{"compound": "FeN4", "space_group": "P-1", "system": "(110) surface, 3.6 Å film", "method": "PBEsol", "E_surf [J m-2]": -0.18}
{"compound": "NaMgSO4F", "space_group": "C2/c", "system": "neutral S vacancy, 32-atom cell", "method": "r2SCAN", "mean radial shift ⟨Δr⟩ of the defect's first neighbours (negative if inward) [Å]": -0.195, "maximum host-atom displacement [Å]": 0.280}